Simulation summary

We ran r2SCAN+rVV10 on CsAg2I3 (space group Cmcm) and found that its bulk modulus is 14 GPa.